Computed values

Cs2CaMn2Te4 (C2/m), +1.6% biaxial strain in the (010) plane; DFT (r2SCAN); net moment 0.0 μB/atom